Computed values

1. molybdenum (Im-3m), brittle cleavage along a (100) sheet of Rh solutes occupying Mo lattice sites, Γ_Rh = 2.52 nm⁻² (1 per 4 primitive 2D cells), cell charge q = 0, cleaved between atomic planes spaced by 1.58 Å: r²SCAN+rVV10 on r²SCAN geometries (remark: the same calculation in r2SCAN missed its lab check; r2SCAN probably overstates the clean faces' magnetism) segregation energy per Rh atom from the bulk to the relaxed fracture surface (negative for an embrittler) -1.89 eV, relative change in relaxed cleavage energy compared with the pristine crystal -10.2 %